Computed values

compound	space group	functional	L*	color coordinate a*	CIELAB b*	CIELAB chroma
V5Cr3	No. 123	DFT (r2SCAN)	80	-2	1	2
iridium diselenide (IrSe2)	No. 62	DFT (r2SCAN)	73	0.00	-1	1
TiNiAuAl	No. 216	DFT (r2SCAN)	71	3	-7	8
Nb4MoMn5	No. 123	DFT (r2SCAN)	81	0.00	0.00	0.00
CaLa2YIr	P4/mmm	DFT (r2SCAN)	78	-1	6	6
Ba2SrCa	Pmmm	DFT (r2SCAN)	80	-2	6	6
WIrZn	P4/nmm	DFT (r2SCAN)	80	-3	0.00	3
Y2Pd	No. 62	DFT (r2SCAN)	76	0.00	12	12
La2CoInGa	No. 123	DFT (r2SCAN)	78	-2	-2	3
BaPdIn2	Cmcm	DFT (r2SCAN)	76	0.00	1	1
Sr2Ag5Ga2	No. 123	DFT (r2SCAN)	83	-2	1	3
Ca2Zn4GaGe3	No. 115	DFT (r2SCAN)	75	3	-7	8
Fe4RhPd	No. 216	DFT (r2SCAN)	79	3	-4	5
CaRu2Sn2B	P4/mmm	DFT (r2SCAN)	70	4	-2	4
CaPd3	No. 139	DFT (r2SCAN)	77	0.00	4	4
FeZn3	No. 194	DFT (r2SCAN)	79	0.00	4	4